DFT results

Task: estimate the ωB97X-D3(BJ) result for gaseous InF(NH2)2⁻ (doublet, anion of: diamidofluoroindium).
Answer: zero-point vibrational energy (ZPVE) 1.356 eV, lowest harmonic frequency 71 cm^-1 and highest harmonic vibrational frequency 3586 cm^-1

Task: estimate the ωB97X-D3(BJ) result for gaseous Ga(NCO)⁻ (doublet, anion of: (isocyanato)gallium).
Answer: zero-point vibrational energy (ZPVE) 0.328 eV, lowest harmonic frequency 8 cm^-1 and highest harmonic vibrational frequency 2299 cm^-1

Q: What does ωB97X-D3(BJ) give for gaseous Fe(CO)2(NO)2 (name: dicarbonyldinitrosyliron)?
A: The zero-point vibrational energy (ZPVE) is 0.826 eV.

Task: estimate the ωB97X-D3(BJ) result for gaseous Ru(allyl)Br(CO)2⁺ (doublet, cation of: (allyl)bromodicarbonylruthenium).
Answer: zero-point vibrational energy (ZPVE) 2.450 eV